Computed values

| formula | case | functional | remark | result |
|---|---|---|---|---|
| amorphous SiO2 with 4.1 OH per nm² | MoO2Cl2 adsorbed on a full inhibitor layer of ethanol (bound by EtOH + OH* → C2H5O* + H2O; 3.4 per nm²), less one molecule per cell,, 1.45 nm² cell, gas at 10 Pa | transition-state theory on ωB97M-V//r2SCAN+rVV10 | not checked against measurements; one patch of a glass that a learned potential made; the slab has a lower form; with estimated vibrations | log10 θeq of the intact molecule at 400 °C, neglecting reactions -8.0 |
| amorphous Al2O3 film surface with an areal OH density of 7.2/nm² | MoO2Cl2 adsorbed on a full inhibitor layer of trichloro(propyl)silane (bound by Si(nPr)Cl3 + H* → SiC3H7Cl2* + HCl; 2.7 per nm²), surface cell area 1.11 nm², p = 10 Pa | transition-state theory on ωB97M-V//r2SCAN+rVV10 | not checked against measurements; one patch of a glass that a learned potential made; the slab has a lower form; with estimated vibrations | log10 θeq of the intact molecule at 400 °C, neglecting reactions -7.7 |
| amorphous TiO2 film surface with an areal OH density of 4.1/nm² | butanethiol adsorbed, surface cell area 1.46 nm², p = 10 Pa | transition-state theory on ωB97M-V//r2SCAN+rVV10 | not checked against measurements; one patch of a glass that a learned potential made | log10 θeq of the intact molecule at 250 °C, neglecting reactions -3.6 |
| amorphous HfO2 film surface with an areal OH density of 6.7/nm² | HfI4 adsorbed on a full inhibitor layer of bis(dimethylamino)dimethylsilane (bound by SiMe2(NMe2)2 + H* → SiC4H12N* + C2H7N; 1.7 per nm²), surface cell area 1.19 nm², p = 10 Pa | transition-state theory on ωB97M-V//r2SCAN+rVV10 | not checked against measurements; one patch of a glass that a learned potential made; with estimated vibrations | log10 θeq of the intact molecule at 250 °C, neglecting reactions -7.8 |
| a-Si3N4 slab terminated by NH2 (4.3 nm⁻²) and NH (4.3 nm⁻²) | Mo(CO)6 adsorbed on a full inhibitor layer of hexafluoroacetylacetone (enol) (bound by Hhfac + NH2* → C5HO2F6* + NH3; 1.7 per nm²), surface cell area 1.16 nm², p = 10 Pa | transition-state theory on r2SCAN+rVV10 | not checked against measurements; one patch of a glass that a learned potential made; the slab has a lower form; with estimated vibrations | log10 θeq of the intact molecule at 250 °C, neglecting reactions -8.3 |
| bare Mo(110) | MoO2Cl2 adsorbed, 1.12 nm² cell, gas at 10 Pa | transition-state theory on optB88-vdW//r2SCAN+rVV10 | not checked against measurements; a structure isn't fully relaxed; the adsorbed molecule has a nearly broken bond | log10 θeq of the intact molecule at 250 °C, neglecting reactions 0.0 |
| clean Ru(0001) | dichlorobis(cyclopentadienyl)hafnium adsorbed on a full inhibitor layer of acetic acid (bound by AcOH → C2H3O2* + ½ H2; 7.6 per nm²), less one molecule per cell,, surface cell area 1.57 nm², p = 10 Pa | transition-state theory on optB88-vdW//r2SCAN+rVV10 | not checked against measurements; with estimated vibrations | log10 θeq of the intact molecule at 250 °C, neglecting reactions -8.5 |
| bare TiN(100) | tricarbonyl(cycloheptatriene)molybdenum adsorbed on a full inhibitor layer of acetic acid (bound by AcOH → C2H3O2* + ½ H2; 5.6 per nm²), 1.78 nm² cell, gas at 10 Pa | transition-state theory on rev-vdW-DF2//r2SCAN+rVV10 | not checked against measurements; with estimated vibrations | log10 θeq of the intact molecule at 250 °C, neglecting reactions -10.2 |
| hydroxylated monoclinic ZrO2(-111) with 4.5 bridging OH nm⁻² | bis(cyclopentadienyl)ruthenium adsorbed, surface cell area 1.33 nm², p = 10 Pa | transition-state theory on ωB97M-V//r2SCAN+rVV10 | not checked against measurements | log10 θeq of the intact molecule at 250 °C, neglecting reactions -4.4 |
| clean W(110) | (cyclopentadienyl)tris(dimethylamido)hafnium adsorbed on a full inhibitor layer of benzotriazole (bound by benzotriazole → C6H5N3*; 2.0 per nm²), less one molecule per cell,, surface cell area 1.48 nm², p = 10 Pa | transition-state theory on optB88-vdW//r2SCAN+rVV10 | not checked against measurements; with estimated vibrations | log10 θeq of the intact molecule at 250 °C, neglecting reactions -0.3 |
| AlN(0001), with NH2 on three in four of the top Al atoms and NH3 on the rest | tricarbonyl(2,3-dimethylbutadiene)ruthenium adsorbed, 1.00 nm² cell, gas at 10 Pa | transition-state theory on optB88-vdW//r2SCAN+rVV10 | not checked against measurements; the polar slab has an unscreened field | log10 θeq of the intact molecule at 250 °C, neglecting reactions -7.1 |
| θ-TaN(0001), with a full layer of NH in the places of the next N | HfCl4 adsorbed, surface cell area 0.89 nm², p = 10 Pa | transition-state theory on optB88-vdW//r2SCAN+rVV10 | not checked against measurements; its electronic state is in doubt | log10 θeq of the intact molecule at 250 °C, neglecting reactions -2.2 |
| clean Pt(111) | H2 adsorbed on a full inhibitor layer of (dimethylamino)trimethylsilane (bound by SiMe3(NMe2) → SiC5H14N* + ½ H2; 1.8 per nm²), surface cell area 1.67 nm², p = 10 Pa | transition-state theory on optB88-vdW//r2SCAN+rVV10 | r2SCAN+rVV10 missed its lab check on layers' densities and losses | log10 θeq of the intact molecule at 250 °C, neglecting reactions -8.6 |
| bare C54-TiSi2(001) | tetrakis(dimethylamido)hafnium adsorbed on a full inhibitor layer of butanal (bound by butanal → C4H7O* + H*; 3.8 per nm²), 1.57 nm² cell, gas at 10 Pa | transition-state theory on rev-vdW-DF2//r2SCAN+rVV10 | not checked against measurements; the inhibitors move aside, over an unknown barrier; the slab has a lower form; with estimated vibrations | log10 θeq of the intact molecule at 250 °C, neglecting reactions -7.6 |
| amorphous Ta2O5 with 4.7 OH per nm², carrying the product of O-H* + Ru(EtCp)2 → O-Ru(EtCp)* + EtCpH | H2 adsorbed, 1.27 nm² cell, gas at 10 Pa | transition-state theory on r2SCAN+rVV10 | not checked against measurements; one patch of a glass that a learned potential made; the adsorbed molecule has a nearly broken bond; the slab has a lower form | log10 θeq of the intact molecule at 250 °C, neglecting reactions -6.3 |
| a-Si2N2O with NH2, OH and NH surface densities of 1.7, 3.4 and 3.4 nm⁻² | SiH3Cl adsorbed, surface cell area 1.18 nm², p = 10 Pa | transition-state theory on optB88-vdW//r2SCAN+rVV10 | not checked against measurements; one patch of a glass that a learned potential made; the slab has a lower form | log10 θeq of the intact molecule at 250 °C, neglecting reactions -7.6 |
| bare Cu(111) | tetrakis(dimethylamido)hafnium adsorbed on a full inhibitor layer of butylphosphonic acid (bound by BuPO3H2 → PC4H10O3* + ½ H2; 5.4 per nm²), 1.48 nm² cell, gas at 10 Pa | transition-state theory on rev-vdW-DF2//r2SCAN+rVV10 | not checked against measurements; with estimated vibrations | log10 θeq of the intact molecule at 250 °C, neglecting reactions -11.4 |
| Co native oxide surface model: wurtzite CoO(0001), 5.7 OH/nm², all bridging | bis(ethylcyclopentadienyl)ruthenium adsorbed on a full inhibitor layer of acetic acid (bound by AcOH + OH* → C2H3O2* + H2O; 5.7 per nm²), less one molecule per cell,, surface cell area 1.40 nm², p = 10 Pa | transition-state theory on rev-vdW-DF2//r2SCAN+rVV10 | not checked against measurements; this method nearly closes the oxide's gap; with estimated vibrations | log10 θeq of the intact molecule at 250 °C, neglecting reactions -8.9 |
| a-WO3 with 4.1 OH/nm² (W native oxide model) | Hf(NO3)4 adsorbed, surface cell area 1.46 nm², p = 10 Pa | transition-state theory on optB88-vdW//r2SCAN+rVV10 | not checked against measurements; one patch of a glass that a learned potential made | log10 θeq of the intact molecule at 250 °C, neglecting reactions -1.8 |
| clean Si0.5Ge0.5(100)-p(2×2) with buckled dimers | GeH4 adsorbed, surface cell area 1.22 nm², p = 10 Pa | transition-state theory on HSE06-D3(BJ)//r2SCAN+rVV10 | not checked against measurements; one random arrangement of the alloy | log10 θeq of the intact molecule at 250 °C, neglecting reactions -5.4 |
| clean Ir(111) | HfCl4 adsorbed, surface cell area 1.02 nm², p = 10 Pa | transition-state theory on optB88-vdW//r2SCAN+rVV10 | not checked against measurements | log10 θeq of the intact molecule at 250 °C, neglecting reactions 0.0 |